At the GW (G0W0 from PBE) level, a freestanding sheet of monoclinic ZnSnS₂ (Cm) (number of layers: 2) shows a theoretical smallest direct gap of 3.551 eV. According to r²SCAN+SOC, Al substituting for In in PdZnIn4 (P4/mmm) (1 in 16) (remark: doubtful: it includes the strain energy of another functional's geometry) has a substitutional energy of 0.12 eV. According to HSE06+D3, a freestanding sheet of trigonal HfAg₂Cl₆ (P3̄1m) (1-layer) has a theoretical E_gap of 4.13 eV. In experiments on bulk SnS (Pnma), the band gap is 1.08 eV (300 K, optical absorption). At the HSE06 level, tetragonal tin(II) sulfide(100) surface (P4/nmm) (10.4-Å-thick slab) shows a theoretical E_gap of 0.80 eV. At the r2SCAN level, a neutral Hf vacancy in rutile HfO2 (P42/mnm) (24-atom cell) (remark: doubtful: two programs disagree under PBEsol) shows a net spin magnetization integrated over the cell of 4.001 μ_B and a maximum spin magnetic moment on a single atom of 0.688 μ_B. At the HSE06 level, a neutral Zn vacancy (site 2 of 2) in Cd5Zn2S7 (Cm) (28-atom cell) (remark: doubtful: the moment doesn't fit the electron count, so bands are partly filled on this k-mesh) shows a theoretical largest spacing between adjacent energy levels near the Fermi level of 1.669 eV, a theoretical gap between the highest occupied and lowest unoccupied levels of 0.000 eV, a net spin magnetization integrated over the cell of 1.5 μ_B and a maximum spin magnetic moment on a single atom of 0.357 μ_B. According to LDA+SOC, Ti3Te (Pm-3n) (remark: doubtful: it includes the strain energy of another functional's geometry) has a formation energy of -0.41 eV per atom. At the PBEsol level, monoclinic CoIr₂(100) surface (C2/m) (14.0-Å-thick slab) shows a density of states within about 0.2 eV of the Fermi energy of 1.313 states/eV per atom, a spin polarization near EF of -7.55 % and a maximum spin magnetic moment on a single atom of 1.483 μ_B. According to PBEsol, Zr2Pd4ZnAl (P-3m1) has a lowest zone-center optical phonon frequency (negative if imaginary) of 75.42 cm-1. At the HSE06 level, Ti replacing Sc (TiSc) in orthorhombic GaPtSc (Pnma) (on 1 of 8 sublattice sites) shows a substitutional energy of 0.92 eV. At the PET-OMAD-S (machine-learned potential) level, tetragonal CuSiP₂ (I4̄2d) shows a formation energy of -0.15 eV per atom. According to HSE06, tetragonal Pd₃Co(110) surface (P4/mmm) (5.7-Å-thick slab) has a theoretical E_gap of 0.00 eV. According to r2SCAN, P replacing Se (PSe) in tetragonal Co₂NiSe₄ (I4₁/amd) (on 1 of 16 sublattice sites) has a density of states within about 0.4 eV of the Fermi energy of 0.553 states/eV per atom. At the HSE06 level, monoclinic AgAs₂(001) surface (P2₁/c) (15.4-Å-thick slab) shows a theoretical E_gap of 0.48 eV. At the HSE06 level, Hf replacing Ti (HfTi) in tetragonal GaInTi₂ (P4/mmm) (on 1 of 16 sublattice sites) shows a density of states within about 0.4 eV of the Fermi energy of 0.480 states/eV per atom. According to HSE06, trigonal AlAuNiZr(101̄0) surface (P3̄m1) (11.0-Å-thick slab) has a density of states within about 0.2 eV of the Fermi energy of 0.441 states/eV per atom. According to HSEsol, hexagonal hafnium digermanide (P6₂22) has a density of states within about 0.2 eV of the Fermi energy of 0.302 states/eV per atom. According to PBEsol, tetragonal Cu₂GdGe₂(100) surface (I4/mmm) (6.0-Å-thick slab) has a surface energy of 1.60 J/m^2. According to HSE06, In replacing Sn (InSn) (site 2 of 5) in monoclinic Sn₅Ge₇ (Cm) (on 1 of 10 sublattice sites) has a density of states within about 0.4 eV of the Fermi energy of 0.132 states/eV per atom. According to r2SCAN, Nb replacing Ta (NbTa) (site 2 of 3) in tetragonal RhTa₅ (P4/mmm) (on 1 of 20 sublattice sites) has a substitutional energy of 0.08 eV. At the r²SCAN+rVV10 level, Si2SeS (P1) shows an electron effective mass of 0.34 m_0. According to r2SCAN, a neutral Ru antisite on the Pt site (RuPt) in monoclinic AgPtRu₂ (Cm) (36 atoms per supercell) has an average displacement of first-nearest-neighbor atoms away from the defect site of -0.028 Å and a maximum host-atom displacement of 0.036 Å. At the r2SCAN level, Zn substituting for Si in CaCo2SiGe (I4mm) (1 in 5) shows a density of states within about 0.4 eV of the Fermi energy of 0.475 states/eV per atom. At the PBEsol level, BeP2 (C2/c) shows a theoretical largest spacing between adjacent energy levels near the Fermi level of 0.708 eV and a theoretical gap between the highest occupied and lowest unoccupied levels of 0.708 eV. At the MACE-MPA-0 (machine-learned potential) level, a neutral S vacancy (site 2 of 4) in Zn7S4Te3 (R3m) (42-atom cell, from the pure elements) shows a defect formation enthalpy ΔHf of 3.65 eV. At the HSE06 level, a neutral Se antisite on the Cl site (SeCl) in orthorhombic EuSeO₃Cl (Pnma) (relative to the pure elements, supercell of 24 atoms) (remark: doubtful: it includes the strain energy of another functional's geometry) shows a defect formation enthalpy ΔHf of 3.05 eV. At the HSE06 level, triclinic CsGeBrI₂ (P1) shows a theoretical largest spacing between adjacent energy levels near the Fermi level of 0.843 eV and a theoretical gap between the highest occupied and lowest unoccupied levels of 0.843 eV. At the HSE06 level, monoclinic AlGaInP₃(010) surface (Cc) (11.9-Å-thick slab) shows a theoretical smallest direct gap of 2.406 eV. At the HSE06 level, monoclinic Ir₂Sb₂TeS (P2₁) shows an average distance d_avg from Te to the 4 nearest atoms of 2.635 Å and an average distance d_avg from S to the 4 nearest atoms of 2.545 Å. According to WC, a neutral vacant Te site (VTe) in rhombohedral SrBaTe₂ (R3̄m) (relative to the pure elements, supercell of 28 atoms) (remark: doubtful: it includes the strain energy of another functional's geometry) has a defect formation enthalpy ΔHf of 5.10 eV. According to r2SCAN, Cl replacing Se (ClSe) (site 3 of 3) in monoclinic Hg₃Cd₂Se₃Te₂ (Cm) (on 1 of 9 sublattice sites) (remark: doubtful) has a substitutional energy of -0.38 eV. At the r2SCAN level, hexagonal Rh₃La₂Ge(101̄0) surface (P6₃/mmc) (9.7-Å-thick slab) shows a surface energy of 1.25 J/m^2.